Crystal	Space group	System	experiment	Theory	Remark	Result
LiBiCl2Br2	Cmmm, no. 65	2D sheet, 5 layers	-	r²SCAN+rVV10	-	ionization potential 7.0 eV
tungsten chromium molybdenum oxide W2CrMoO12	Cm, no. 8	2D sheet, 1 layer	-	vdW-DF-C09	doubtful	ionization potential 7.8 eV
MnP-type WP (100) surface	-	8.5 Å film	-	PBEsol	-	work function 5.0 eV
barium strontium fluoride BaSrF4	P4/mmm, no. 123	-	-	PBEsol	-	density 4.741 g/cm³; mean distance to the nearest neighbour 2.547 Å; mean distance from Ba to its 8 nearest neighbours 2.625 Å; mean distance from Sr to its 8 nearest neighbours 2.531 Å
Si7C	P-4m2, no. 115	-	-	PBEsol	-	density of states within about 0.4 eV of the Fermi level 0.091 states/eV per atom
SnSi3Ge4	Fmm2, no. 42	-	-	PBE	-	volume 24 Å³/atom
bismuth tantalum telluride BiTaTe4	Pmn2_1, no. 31	(100) surface plane, 7.8 Å film	-	PW91	-	electron affinity 4.2 eV
CoNiAsI	P3m1, no. 156	2D sheet, 4 layers	-	rev-vdW-DF2	-	mean distance to the nearest neighbour 2.334 Å; height between the outermost atoms 23.16 Å; mean spacing of the layers 6.573 Å
AgCuAl	I4mm	-	-	PBE	-	elastic constant C13 97.30 GPa; elastic constant C33 135.3 GPa; elastic constant C44 70.92 GPa; Poisson's ratio (Hill average) 0.371
InGa3Se4	Cm	sheet, 1 layer	-	LDA	doubtful	electron affinity 4.1 eV
Zr3Al	P63/mmc	(0001) surface, 5.0 Å film	-	rSCAN	doubtful: it includes the strain energy of another functional's geometry	surface energy 1.7 J/m2
intermetallic TaW2Mo2 (100) surface	C2/m, no. 12	6.5 Å film	-	r2SCAN	-	density of states within about 0.2 eV of the Fermi level 0.902 states/eV per atom
Si3Ge5	P-43m, no. 215	-	-	PET-OMat-S (machine-learned potential)	-	bulk modulus 69 GPa
SnPtS2Se2	Pm, no. 6	2D sheet, 1 layer	-	PET-MAD-S 1.6 (machine-learned potential)	doubtful: it includes the strain energy of another functional's geometry	formation energy -0.4 eV/atom
Rh2O3(II)-type Al2O3 (100) surface	-	14.2 Å film	Al2O3 (phase not stated): mean surface energy = 0.905 J/m² (polycrystal)	LDA	doubtful: it includes the strain energy of another functional's geometry	surface energy 1.6 J/m2
TaZr3Si4	Pm	-	-	MACE-MPA-0 (machine-learned potential)	-	volume 17 Å³/atom